Computed values

LAK on r2SCAN geometries run on amorphous InGaZnO4 of low density (5.53 g/cm³), Zn atom (bonded to 4 O at 1.87 to 2.13 Å), defect-free, quenched sample 3 (remark: such values missed their lab check; a learned potential made the glass) finished: ⁶⁷Zn quadrupole coupling C_Q (eQV_zz/h) = 24.6 MHz
HSE06 on r2SCAN geometries run on amorphous In-Zn mixed oxide with a molar In-to-Zn ratio of 1:3, Zn atom (bonded to 4 O at 1.93 to 2.08 Å), quenched sample no. 1, free of defects (remark: such values missed their lab check; a learned potential made the glass) finished: ⁶⁷Zn quadrupole coupling C_Q (eQV_zz/h) = -21.1 MHz
r2SCAN run on amorphous In-Ga-Zn-O (In:Ga:Zn = 2:1:3), Zn atom (bonded to 4 O; 2.81 Å from the defect) at interstitial H (charge -1; as a hydroxyl; nearest metals Zn at 2.4 Å, Zn at 2.6 Å, In at 2.7 Å, In at 2.7 Å and Zn at 2.8 Å) (remark: such values missed their lab check; a learned potential made the glass; it may ionize in a larger cell; metals trap two of the electrons, and in HSE06 such forms are almost never as stable as charge +1; includes a lasting rearrangement of the glass; the sign means little, as η is near 1) finished: ⁶⁷Zn quadrupole coupling C_Q (eQV_zz/h) = -17.2 MHz, quadrupole asymmetry parameter η = 0.96
LAK on r2SCAN geometries run on amorphous In-Ga-Zn oxide (In:Ga:Zn = 3:1:2), Zn atom (bonded to 4 O; 3.31 Å from the defect) at interstitial H (charge +1; as a hydroxyl; nearest metals Zn at 2.3 Å, Ga at 2.4 Å, Zn at 2.7 Å, In at 2.8 Å and Ga at 2.9 Å) (remark: such values missed their lab check; a learned potential made the glass; the sign means little, as η is near 1) finished: ⁶⁷Zn quadrupole coupling C_Q (eQV_zz/h) = -22.2 MHz